Calculations on the C PKA in cubic carbon (Fd3̄m) (one simulation of a primary knock-on atom with 4 bonds to carbon, 0 K cell of 184 atoms, launched with 35.7 eV roughly 3° off [111] and 3° from head-on toward a bonded neighbor, launch line passing 0.1 Å from the carbon atom 1.5 Å ahead) with r2SCAN molecular dynamics yield a time of maximum E_pot of 25.8 fs, a distance of the primary knock-on atom (PKA) from its initial position when the potential energy is highest of 0.67 angstrom and a d_min(C–C) reached in the cell of 0.91 angstrom. With ωB97M-V//ωB97X-D3(BJ), we obtain for the dissociation of MnI(CO)₅⁺ into MnI(CO)₄ and CO⁺ in the gas phase (remark: not checked against measurements; the double hybrid and the other functionals disagree) a dissociation energy at 0 K of 7.27 eV. With r2SCAN-D4//ωB97X-D3(BJ), we obtain for the gas-phase dissociation Co(CO)(NO)(CNMe) → Co(NO)(CNMe) + CO (CNMe: methyl isocyanide) (remark: not checked against measurements) a 0 K bond dissociation energy of 1.97 eV. With r2SCAN+rVV10, we obtain for one N2 molecule in porous carbon-doped oxide (SiCOH) with a methyl-to-silicon ratio of 2:3 (Si₂₇C₁₈O₄₅H₅₄ supercell) (at one supercell's bottleneck, with a closest N–H contact of 2.87 Å and its centre 2.7 Å from the nearest atom of the empty host) (remark: not checked against measurements; the glass is a bond-switching model; the top is approximate, as no saddle converged) an ETS − E_gas for permeation (TS: highest point of the easiest path through the glass, gas: free-gas reference state) of -0.16 eV, a diffusion barrier (highest point on the lowest-barrier path through the glass, relative to the lowest-energy site) of 0.05 eV and a zero-point energy correction to the permeation barrier of 0.02 eV. Calculations on Hf replacing Li in LiNbO3-type lithium tantalate (each chemical potential set to the energy per atom of the pure element) with HSE06 (remark: a hybrid suits this metal reservoir poorly; not checked against measurements) yield a defect formation enthalpy with the Fermi energy at midgap of -4.66 eV, a ground-state defect charge for EF − EV = Eg/2 of 3 e, a formation energy at the VBM for charge state +3 of -12.89 eV and a formation energy at the VBM for charge state +2 of -7.72 eV. With HSE06, we obtain for a Si vacancy near the interface of pseudomorphic Si₀.₇₅Ge₀.₂₅ on Si(001) (in Si₀.₇₅Ge₀.₂₅, 3.4 Å from interface 1, bonded to 4 Si atoms) (remark: one site in one model) a total spin moment in charge state 0 of 0.00 μ_B and a minimum silicon–silicon separation across the vacancy in the 0 charge state of 2.83 angstrom. Calculations on the etch step CH3Cl(g) → CH3 (on 3 Cu) + Cl (on 3 Cu) (CH3Cl breaking its C-Cl bond) on clean Cu(111) surface (0.88 nm^2 surface supercell) with transition-state theory on rev-vdW-DF2//r2SCAN+rVV10 (remark: not checked against measurements) yield a log10 of the pseudo-first-order rate constant in s⁻¹ per free site, from the gas at 1 Torr and 25 °C of -4.1, a log10 of the pseudo-first-order rate constant in s⁻¹ per free site, from the gas at 1 Torr and 250 °C of -0.8, a log10 of the pseudo-first-order rate constant in s⁻¹ per free site, from the gas at 1 Torr and 600 °C of 1.3, a log10 of the rate constant (s⁻¹) from the adsorbed state at 25 °C of 1.6, a log10 of the rate constant (s⁻¹) from the adsorbed state at 250 °C of 6.6 and a log10 of the rate constant (s⁻¹) from the adsorbed state at 600 °C of 9.4. Calculations on C replacing Sn in rutile stannic oxide (P4₂/mnm) (neutral, off-site C, vacancy–interstitial-like, defect concentration 1×10²⁰ cm⁻³, directionally averaged) with PBEsol (partly with r2SCAN force constants) + T-matrix and Boltzmann transport (remark: the same calculation in r2SCAN missed its lab check) yield a 300 K lattice thermal conductivity with phonon MFPs boundary-limited to 20 nm of 7.48 W/m-K, a 300 K lattice thermal conductivity with phonon MFPs boundary-limited to 100 nm of 11.2 W/m-K and a 300 K lattice thermal conductivity with phonon MFPs boundary-limited to 1000 nm of 15.6 W/m-K. With rev-vdW-DF2, we obtain for the reaction Ti(N(CH3)2)(Cp)* → Ti(N(CH3)2)* + (Cp)* on N/Ti-terminated TiN(100) a r(Ti···C) of the scissile bond in the transition structure of 4.17 angstrom, a modulus of the imaginary harmonic frequency of the transition structure on a rigid slab of 57 1/cm, a transition-state net Bader charge of the adsorbate of -0.09 e and a zero-point energy contribution to the forward activation barrier of -0.07 eV. With CCSD(T)//ωB97X-D3(BJ), we obtain for the gas-phase ion-pair formation e⁻ + SnH2(OMe) → SnH2⁻ + OCH3⁺ (rearranged) + e⁻ (remark: not checked against measurements) a 0 K thermochemical threshold energy of 8.17 eV. Calculations on Lu-substituted wurtzite Al₀.₇₅Sc₀.₂₅N (8.33% cation-site substitution) (relaxed lattice parameters and positions (zero stress), one Al₃₂Sc₁₂Lu₄N₄₈ SQS, no configurational averaging) with r2SCAN+rVV10 (remark: this method missed its lab check) yield an electromechanical coupling factor kt² of 18.5 %. Calculations on Y,Ce-codoped t-HfO₂ (P42/nmc) with 12.5% Y and 6.25% Ce on the cation sublattice and 3.12% of O sites vacant for charge compensation (relaxed lattice parameters and positions (zero stress), one Hf₂₆Y₄Ce₂O₆₂ SQS, no configurational averaging) with r2SCAN+rVV10 (remark: the tetragonal cell is distorted, and is tetragonal only on average) yield a pseudocubic short-axis length of 5.118 angstrom, an intermediate edge length of the pseudocubic cell of 5.119 angstrom and a longest pseudocubic axis of 5.174 angstrom.